crystal	space group	system	measured	method	remark	electron work function [eV]
PdNiGe2	P21/m	(010) surface, 5.3 Å film	-	PBE	-	4.40
cubic NbC (110) surface	-	9.4 Å thin film	NbC (Fm-3m): work function 4.02 eV (298 K)	PBE	-	3.76
ZnGa2S4	-	In substituting for Zn in a sheet, 1 in 4	-	PBEsol	-	3.72
ZrGeTe	P4/nmm	(100) surface, 11.6 Å film	-	PBEsol	-	4.20
MnP-type CrP	Pnma	(001) surface, 11.8 Å film	-	r2SCAN	doubtful	4.90
hexagonal Co-Ag compound CoAg (11-20) surface	P-6m2	6.6 Å thin film	-	optB88-vdW	-	4.32
orthorhombic CaRuO3 (calcium ruthenium oxide)	Pnma	(100) slab, 11.1 Å thin film	-	PBEsol	-	4.61
PdTaNbSe6	Cm	sheet, 2 layers	-	r2SCAN	-	5.27
orthorhombic WGeSi (001) surface	Cmcm	6.9 Å thin film	-	PW91	-	4.49
TiSe2 (titanium selenide)	-	free-standing 2D crystal	-	r2SCAN	-	5.43
Mg-Cd compound MgCd3	-	(111)-oriented film, t ≈ 10 Å, outermost Cd atoms replaced with Zn	-	PBE	-	3.97
tetragonal Si3C2Ge (100) surface	I-4m2	6.5 Å thin film	-	PBEsol	-	4.58
BaSr	Cmmm	(010) surface, 10.1 Å film	-	revPBE+D3(BJ)	-	2.45
VSnS3Se	Cm	sheet, 1 layer	-	PBE+D3(BJ)	-	5.59
monoclinic CuP2 (copper phosphide)	P2_1/c	(001) slab, 10.3 Å thin film	-	PBEsol	-	5.25
rhombohedral Sb (0001) surface	-	14.7 Å thin film	Sb (R-3m): work function 4.56 eV (approximate, photoelectric threshold)	PBEsol	-	4.33